- Br5Fr2NbSe (space group I4mm): DFT-HSE06 E_form -1.4 eV per atom
- AuLa2 (space group P-3m1): SCAN electronic density of states near the Fermi level (within about 0.2 eV) 1.255 states/eV per atom